With r²SCAN+U, we obtain for the BaLaNiPaO6 (011) surface (No. 7) a surface energy of 0.95 J m-2.
With r2SCAN meta-GGA, we obtain for Nb6AsSeS6 (No. 6) a D_calc of 5.33 g/cm3, a decomposition energy ΔEd (compound minus competing phases) of 28 meV atom⁻¹, a crystal binding energy relative to isolated atoms of 5.59 eV atom⁻¹ and a DOS at EF of 0.38 per eV per atom.
With r2SCAN meta-GGA, we obtain for MgTi2B6 (No. 191) an E_f of -0.81 eV atom⁻¹.
With r²SCAN+rVV10, we obtain for SbAsO5 (No. 5) an electron effective mass for density of states calculations of 0.29 m_e, a DOS effective mass md* for holes of 5.10 m_e, a minimum CB to CB+1 separation ΔE_min around the CBM of 2.95 eV, an effective electron mass mn* in the direction of lowest mass of 0.28 m_e, a m*e along the heaviest axis of 0.32 m_e and an energy of the lowest opposite-spin conduction state above the conduction band minimum of 0.00 eV.
With r2SCAN meta-GGA, we obtain for the Hf2ZrN (110) surface (No. 65) a surface energy of 2.18 J m-2.
Calculations on Ra2Hf6N9 (No. 2) with r2SCAN meta-GGA yield a bulk modulus K of 132 GPa.
With r²SCAN+rVV10, we obtain for Li8ThTe6 (No. 148) a D_calc of 4.58 g/cm3, a decomposition energy ΔEd (compound minus competing phases) of 12 meV atom⁻¹ and a crystal binding energy relative to isolated atoms of 3.50 eV atom⁻¹.
With r2SCAN meta-GGA, we obtain for Zr4O4Se3S (No. 146) an atomic volume of 16.4 Å³ per atom.
Calculations on Sm4RhSn4 (Pnma) with r2SCAN meta-GGA yield an atomic volume of 26.3 Å³ per atom.
With r2SCAN meta-GGA, we obtain for the Ca3PN (001) surface (No. 62) a surface energy of 0.92 J m-2.
Calculations on CuZn7Al7GeP8S8 (No. 8) with HSE06 hybrid DFT yield a calculated energy gap of 1.71 eV.
With r²SCAN+rVV10, we obtain for the AgCu2TaTe4 (100) surface (No. 111) a surface energy of 0.51 J m-2.
With r2SCAN meta-GGA, we obtain for BaRe2C2 (I4/mmm) a D_calc of 9.91 g/cm3, a crystal binding energy relative to isolated atoms of 6.23 eV atom⁻¹ and a DOS at EF of 0.817 per eV per atom.
Calculations on the KLa3Te4 (101) surface (No. 139) with r²SCAN+rVV10 yield a surface energy of 0.64 J m-2.
Calculations on Cu24AsSe9S2 (No. 1) with r2SCAN meta-GGA yield an E_f of -0.12 eV atom⁻¹.
With r2SCAN meta-GGA, we obtain for Rh7AsP3 (No. 139) a net magnetization of 0.00 Bohr magnetons per atom.